Compound & Symmetry & Method & Result \\
\hline
Al3Ga2AgMg3 & P-62m, hexagonal & SevenNet-0 (machine-learned potential) & single-crystal elastic constant C44 9.77 GPa; Poisson's ratio from the Hill-averaged bulk and shear moduli 0.410; aggregate compressional wave velocity V_P 4.404 km s⁻¹; shear sound speed (polycrystalline) 1.717 km s⁻¹; Debye temperature derived from elastic moduli 217.7 K \\
MoHfN2 & P312, trigonal & PET-OMat-S (machine-learned potential) & single-crystal elastic constant C44 180.7 GPa; Poisson's ratio from the Hill-averaged bulk and shear moduli 0.277; aggregate compressional wave velocity V_P 6.540 km s⁻¹; shear sound speed (polycrystalline) 3.631 km s⁻¹; Debye temperature derived from elastic moduli 540.8 K \\
HfAu2 & I4/mmm & PET-OMAD-S (machine-learned potential) & single-crystal elastic constant C44 62.06 GPa; Poisson's ratio from the Hill-averaged bulk and shear moduli 0.398 \\
WMg2CaO6 & R3, rhombohedral & DFT (PBEsol) & single-crystal elastic constant C44 59.32 GPa; highest zone-center phonon frequency of the computed cell 781.3 cm^-1; Poisson's ratio from the Hill-averaged bulk and shear moduli 0.288; aggregate compressional wave velocity V_P 6.337 km s⁻¹; shear sound speed (polycrystalline) 3.457 km s⁻¹; Debye temperature derived from elastic moduli 509.1 K \\
SnB2TiO6 & R-3, rhombohedral & MACE-MPA-0 (machine-learned potential) & single-crystal elastic constant C44 28.17 GPa; Poisson's ratio from the Hill-averaged bulk and shear moduli 0.327; aggregate compressional wave velocity V_P 6.472 km s⁻¹; shear sound speed (polycrystalline) 3.280 km s⁻¹; Debye temperature derived from elastic moduli 485.9 K \\
InRu3Ti2 & P4/mmm, tetragonal & PET-MAD-S 1.6 (machine-learned potential) & single-crystal elastic constant C44 65.66 GPa; Poisson's ratio from the Hill-averaged bulk and shear moduli 0.281; aggregate compressional wave velocity V_P 5.645 km s⁻¹; shear sound speed (polycrystalline) 3.113 km s⁻¹; Debye temperature derived from elastic moduli 416.6 K \\
HfGeO4 & I41/amd, tetragonal & MACE-MPA-0+D3(BJ) (machine-learned potential) & single-crystal elastic constant C44 77.38 GPa; Poisson's ratio from the Hill-averaged bulk and shear moduli 0.332; aggregate compressional wave velocity V_P 6.506 km s⁻¹; shear sound speed (polycrystalline) 3.265 km s⁻¹; Debye temperature derived from elastic moduli 480.3 K \\
Sn2CuNi3 & P6/mmm, hexagonal & SevenNet-l3i5 (machine-learned potential) & single-crystal elastic constant C44 39.74 GPa; Poisson's ratio from the Hill-averaged bulk and shear moduli 0.365; aggregate compressional wave velocity V_P 4.566 km s⁻¹; shear sound speed (polycrystalline) 2.103 km s⁻¹; Debye temperature derived from elastic moduli 277.1 K \\
Mg2Pd4YCa & P-6m2, hexagonal & MACE-MPA-0 (machine-learned potential) & single-crystal elastic constant C44 30.65 GPa; Poisson's ratio from the Hill-averaged bulk and shear moduli 0.297; aggregate compressional wave velocity V_P 3.991 km s⁻¹; shear sound speed (polycrystalline) 2.145 km s⁻¹; Debye temperature derived from elastic moduli 261.2 K \\
BeZn4Te5 & R3m & PET-OMAD-S (machine-learned potential) & single-crystal elastic constant C44 21.33 GPa; Poisson's ratio from the Hill-averaged bulk and shear moduli 0.290; aggregate compressional wave velocity V_P 3.848 km s⁻¹; shear sound speed (polycrystalline) 2.092 km s⁻¹; Debye temperature derived from elastic moduli 232.1 K \\
In2Ca2S5 & P-3m1, trigonal & PET-MAD-S 1.6+D3(BJ) (machine-learned potential) & single-crystal elastic constant C44 11.17 GPa; Poisson's ratio from the Hill-averaged bulk and shear moduli 0.324 \\
AlAu2Mg & P4/mmm, tetragonal & PET-OMAD-S (machine-learned potential) & single-crystal elastic constant C44 47.32 GPa; Poisson's ratio from the Hill-averaged bulk and shear moduli 0.381; aggregate compressional wave velocity V_P 3.543 km s⁻¹; shear sound speed (polycrystalline) 1.556 km s⁻¹; Debye temperature derived from elastic moduli 205.5 K \\